Simulation summary

atomic C on the Si-terminated tetragonal WSi2(112) surface, 1.2 C atoms/nm², most stable site
functional: rev-vdW-DF2
height of C relative to the top atomic plane of the clean surface: 0.44 Å
shortest d(C–Si): 1.79 Å
shortest d(C–W): 2.12 Å
Bader charge on C: -1.90 e

Rh(110) with one top-layer Rh atom replaced by C, structural relaxation displaces carbon from the site
functional: rev-vdW-DF2
height of C relative to the top atomic plane of the clean surface: -1.03 Å
Δr(C) relative to the lattice site: 1.67 Å
shortest d(C–Rh): 1.93 Å
Bader charge on C: -0.46 e
largest atomic displacement in the host lattice: 0.21 Å

Al/Sc-terminated Al₃Sc(111) with one Al atom 2.5 Å below the surface replaced by C, structural relaxation displaces carbon from the site
functional: rev-vdW-DF2
height of C relative to the top atomic plane of the clean surface: -1.15 Å
Δr(C) relative to the lattice site: 2.29 Å
shortest d(C–Al): 2.00 Å
shortest d(C–Sc): 2.09 Å
Bader charge on C: -2.61 e
largest atomic displacement in the host lattice: 0.27 Å

interstitial C atom beneath the Mo₃Si(110) surface with Si termination, areal carbon concentration 1.5 nm⁻², lowest-energy configuration with the atom in the first 2.15 Å below the surface
functional: rev-vdW-DF2
height of C relative to the top atomic plane of the clean surface: -0.48 Å
shortest d(C–Si): 1.79 Å
shortest d(C–Mo): 1.99 Å
Bader charge on C: -1.65 e

one carbon atom replacing a host atom 4.0 Å beneath the (0001) face of ferromagnetic cobalt, structural relaxation displaces carbon from the site
functional: rev-vdW-DF2
height of C relative to the top atomic plane of the clean surface: -4.79 Å
Δr(C) relative to the lattice site: 1.48 Å
shortest d(C–Co): 1.82 Å
Bader charge on C: -0.70 e
change in the slab's magnetic moment: -3.6 μB
largest atomic displacement in the host lattice: 0.10 Å

C in place of one Nb atom 1.2 Å below the Si-terminated NbSi2(10-12) surface, C relaxes off the site
functional: rev-vdW-DF2
remark: metastable, as the impurity lies over 1 eV lower away from the site
height of C relative to the top atomic plane of the clean surface: -1.12 Å
Δr(C) relative to the lattice site: 1.50 Å
shortest d(C–Si): 1.96 Å
shortest d(C–Nb): 2.06 Å
Bader charge on C: -1.89 e
largest atomic displacement in the host lattice: 0.85 Å

C in place of one Si atom 0.5 Å below the Si/Ti-terminated C54-TiSi2(131) surface, axes a < b < c
functional: rev-vdW-DF2
remark: a host atom moved far off its site
height of C relative to the top atomic plane of the clean surface: -1.02 Å
Δr(C) relative to the lattice site: 0.48 Å
shortest d(C–Si): 1.90 Å
shortest d(C–Ti): 2.07 Å
Bader charge on C: -1.79 e
largest atomic displacement in the host lattice: 1.25 Å

atomic C on the Ni/Si-terminated NiSi(111) surface, axes b < a < c, 1.3 C atoms/nm², most stable site
functional: rev-vdW-DF2
height of C relative to the top atomic plane of the clean surface: 0.32 Å
shortest d(C–Si): 1.84 Å
shortest d(C–Ni): 2.16 Å
Bader charge on C: -2.10 e

subsurface carbon occupying an interstitial position in Ru(101̄0), areal carbon concentration 1.4 nm⁻², lowest-energy configuration with the atom in the first 2.15 Å below the surface
functional: rev-vdW-DF2
height of C relative to the top atomic plane of the clean surface: -0.71 Å
shortest d(C–Ru): 1.86 Å
Bader charge on C: -0.65 e

C_Si in RhSi(011) (MnP type, Si termination, depth 4.2 Å), axes chosen so that b < a < c
functional: rev-vdW-DF2
height of C relative to the top atomic plane of the clean surface: -4.40 Å
Δr(C) relative to the lattice site: 0.39 Å
shortest d(C–Rh): 2.09 Å
Bader charge on C: -0.52 e
largest atomic displacement in the host lattice: 0.20 Å